At the r2SCAN on HSE06 geometries level, W_Hf–V_Zr in HfZrO₄ [Pc] (polar orthorhombic phase, Hf and Zr in alternate (001) planes, charge -1, spin 1/2, about C1 symmetry, nucleus: Hf with 7 O at 2.01 to 2.29 Å, 2.12 Å from the atom with the most spin) (remark: this charge is never the stable one; the isotropic part lacks core polarization) shows a ¹⁷⁷Hf isotropic hyperfine parameter a_iso of -22.0 MHz and a dipolar ¹⁷⁷Hf hyperfine coupling constant T (A∥ = a_iso + 2T) of -0.64 MHz.
According to DFT-r2SCAN, a Zn atom (bonded to 4 O; 3.62 Å from the defect) at an O vacancy (charge 0; the missing O was bonded to 2 In and 2 Zn; nearest metals In at 1.5 Å, In at 2.0 Å, Zn at 2.5 Å, Zn at 2.9 Å and Zn at 3.0 Å) in amorphous In-Zn oxide (In:Zn = 1:3) (remark: not checked against measurements; a learned potential made the glass; includes a lasting rearrangement of the glass; with the core hole its sign may differ) has an initial-state Zn 1s core-level binding energy shift relative to the Zn average in the defect-free film of -0.15 eV and a Zn 1s BE shift (initial state only, same atom, defective minus pristine) of 0.05 eV.
At the DFT-r2SCAN level, a Zn atom (neighbours O at 1.90, 1.92 and 1.93 Å; nearest metal Ga at 3.20 Å; 2.56 Å from the defect) at an O vacancy holding one H (charge 0; as H on metal; the missing O was bonded to 2 Ga and 2 Zn; nearest metals Zn at 1.8 Å, Ga at 2.1 Å, Zn at 2.6 Å, Ga at 2.8 Å and Zn at 3.1 Å) in amorphous gallium-zinc oxide (1:1 Ga:Zn) (remark: not checked against measurements; a learned potential made the glass; it may ionize in a larger cell; the isotropic part lacks core polarization; this form is never the stable one in HSE06) shows a zinc-67 isotropic hyperfine constant of 90.9 MHz, a ⁶⁷Zn HFC tensor principal value of least magnitude of 89.9 MHz, a ⁶⁷Zn hyperfine tensor eigenvalue of second-largest magnitude of 90.2 MHz and a largest-magnitude ⁶⁷Zn A-tensor principal component of 92.6 MHz.
At the LAK on r2SCAN geometries level, an O vacancy holding one H (charge 0; as H on metal; the missing O was bonded to 1 In and 2 Zn; nearest metals Zn at 1.5 Å, Zn at 2.2 Å, In at 2.3 Å, Ga at 3.0 Å and Zn at 3.4 Å) in low-density amorphous InGaZnO₄ (5.53 g/cm³) (remark: not checked against measurements; a learned potential made the glass; it may ionize in a larger cell; this form is never the stable one in HSE06) shows an rms width of the whole ESR spectrum from In, Ga and H hyperfine coupling of 57.8 mT, a second-moment width √M_2 of the full In, Ga and H ESR hyperfine envelope omitting the nucleus with the largest share of M_2 of 5.3 mT and a spin-density participation ratio normalised to a cell of about 170 atoms of 0.048.